Formula; Symmetry; System; Functional; Result
InGa2Al2Sb5; R3m; (11-20)-oriented surface, 6.7 Å slab; DFT-r2SCAN; conduction band minimum below the vacuum level 4.61 eV
Hg5Se2Te3; R3m; (11-20)-oriented surface, 4.6 Å slab; DFT-PBE; IP 5.20 eV
Cs3RbBr2I2; R-3m; (10-10)-oriented surface, 6.0 Å slab; DFT-PBE; conduction band minimum below the vacuum level 1.77 eV
rutile vanadium(IV) oxide; -; (100)-oriented surface, 11.5 Å slab; DFT-PBEsol; net spin moment 0.33 μB/atom